compound & case & functional & remark & result \\
\hline
Zr_Cu defect 1.0 Å beneath the Al-terminated (001) surface of θ-CuAl$_2$ & Zr relaxes off the site & BEEF-vdW on rescaled rev-vdW-DF2 geometries & the same calculation in rev-vdW-DF2 missed its lab check on pure metals; a whole plane shifted sideways, so it may depend on the slab's size & E$_f$(Zr_Cu) with respect to solid Zr and Cu 0.33 eV \\
a-HfO$_2$ (6.7 OH/nm²) & surface Hf atom (bonded to 6 O, and to O of the adsorbate; 3.2 Å below the adsorbate-free surface's top heavy atom) beside intact adsorbed SiMe3(OEt), coverage 0.84 per nm² & PBEsol ΔSCF on r²SCAN+rVV10 geometries & its lab check passed, but had no case like this; one small patch, and a learned potential made the glass; less sure for a transition metal in a compound & Hf 4f7/2 chemical shift referenced to the substrate's own Hf 4f7/2 line 0.30 eV \\
layered hexagonal (held flat) GaN with Sr on 8.33% of the cation sites and Ti on 8.33% of the cation sites & stress-free, one quasi-random Ga40Sr4Ti4N48 cell & r²SCAN+rVV10 & not checked against measurements & total energy difference with respect to the wurtzite phase 395.1 meV per formula unit \\
Ge + Rh system (two neutral atoms in free space) & lowest electronic state found, classical scattering by the repulsive part of the potential, Rh striking Ge at rest, by laboratory energy & scalar-relativistic r²SCAN & not checked against measurements & S$_n$ at 242 eV 504 eV Å²; S$_n$ at 725 eV 978 eV Å²; S$_n$ at 2417 eV 1770 eV Å²; S$_n$ at 7251 eV 2850 eV Å² \\
the aqueous equilibrium [TeCl(OH)3(H2O)2] + Cl⁻ + H⁺ ⇌ [TeCl2(OH)2(H2O)] + 2 H2O & - & PBE0-D3(BJ)/SMD//B3LYP-D4 with 12 explicit outer waters & not checked against measurements, and ωB97M-V/SMD's mean absolute error on binding constants is 1.8 log units & decimal logarithm of the equilibrium constant K at 25 °C -3.3 \\
H at an interstitial site in amorphous Ga-Zn oxide (Ga:Zn = 1:5 at. ratio) & 150-atom sample no. 5 & r²SCAN + transition-state theory & a learned potential made the glass; the activation energy is too high, to judge by measurements & log₁₀ D$_q$ (cm² s⁻¹), q = +1, at 100 °C -17.0; log₁₀ D$_q$ (cm² s⁻¹), q = +1, at 200 °C -13.5; log₁₀ D$_q$ (cm² s⁻¹), q = +1, at 300 °C -11.2; log₁₀ D$_q$ (cm² s⁻¹), q = +1, at 400 °C -9.6 \\
an O vacancy with added H near the interface of amorphous Al2O3 on amorphous InGaZnO4 & 1.2 Å into the amorphous Al2O3 from interface 1 & TASK & one site in one model; the glass itself may hold the carrier; the passivant doesn't stay bonded at the defect; includes a wider rearrangement of the stack; the same calculation in HSE06 missed its lab check & +3/+1 CTL referenced to the VBM of amorphous InGaZnO$_4$ 2.15 eV \\
4H-SiC & Ni substitutional on Si (Ni$_{Si}$), in its lowest form at each charge & DFT (r2SCAN) & not checked against measurements & lowest principal value of the elastic dipole tensor for q = -1, E$_F$ = E$_{VBM}$ (positive = expansive) 2.4 eV; P$_2$ (principal elastic dipole components ordered P$_1$ ≤ P$_2$ ≤ P$_3$, positive = expansive), q = -1, E$_F$ = E$_{VBM}$ 2.4 eV; P$_1$ in the -1 charge state for E$_F$ = E$_v$ (elastic dipole principal values ordered P$_1$ ≥ P$_2$ ≥ P$_3$, positive for dilatation of the crystal) 7.0 eV \\
monoclinic ZrO2(010) between TiN(001) electrodes with 5.5 more O per nm² & Zr atom (bonded to 8 O at 2.08 to 2.51 Å; 2.1 Å from the defect's centre; 3.1 Å into the monoclinic ZrO2(010) from the electrode's outer plane) at an O vacancy (2.0 Å into the monoclinic ZrO2(010) from the electrode's outer plane) in a stack & PBEsol ΔSCF on r²SCAN geometries & atoms' shifts narrowly missed their lab check; one small model of the interface; includes a wider rearrangement of the stack; atoms move off their sites; the defect has rebonded away from its first site; a final state screened by an electron from the metal, up to 1 eV under the poorly screened one; the shift's zero is unsure by a few tenths of an eV & binding-energy shift of the Zr 3d photoelectron line from its mean position in defect-free m-ZrO$_2$(010) at 3–5.5 Å from the metal 0.13 eV; Zr 3d binding-energy shift excluding final-state screening, referenced to the average 3 to 5.5 Å from the metal in monoclinic ZrO$_2$(010) without the defect 0.43 eV; final-state part of the Zr 3d CLS vs. the mean line in pristine m-ZrO$_2$(010) at 3–5.5 Å from the metal -0.30 eV \\
gaseous NiBr⁻ & triplet, anion of: nickel monobromide & ωB97X-D3(BJ) & a ground state's spin is unsure & Hirshfeld charge q(Ni) -0.47 e; Hirshfeld charge q(Br) -0.53 e; Hirshfeld atomic spin population of nickel 1.92; Hirshfeld atomic spin population of bromine 0.08 \\
amorphous In-Ga-Zn-O (In:Ga:Zn = 3:1:2) & O atom (neighbours Zn at 1.93 Å (which has 4 O), Zn at 2.11 Å (4 O), In at 2.18 Å (5 O), In at 2.33 Å (5 O); 2.49 Å from the defect) at an O vacancy (charge +2; the missing O was bonded to 1 In and 3 Zn; nearest metals Zn at 2.2 Å, In at 2.3 Å, Zn at 2.5 Å, Zn at 2.5 Å and Zn at 3.4 Å) & HSE06 on r²SCAN geometries & such values missed their lab check; a learned potential made the glass & C_Q(¹⁷O) 2.56 MHz; η (EFG) 0.78 \\
low-density amorphous InGaZnO$_4$ (5.53 g/cm³) & Zn atom (bonded to 4 O; 3.31 Å from the defect) at an O vacancy holding one H (charge +1; as H on metal; the missing O was bonded to 3 In and 1 Zn; nearest metals In at 1.8 Å, In at 2.5 Å, In at 2.8 Å, In at 2.9 Å and Zn at 3.0 Å) & DFT (r2SCAN) & not checked against measurements; a learned potential made the glass; without the cell's charged background, about 0.2 eV higher per unit of positive charge; with the core hole its sign may differ & initial-state contribution to the Zn 1s binding energy shift from the average over Zn atoms in the defect-free film 0.39 eV; Zn 1s BE shift (initial state only, same atom, defective minus pristine) 0.18 eV \\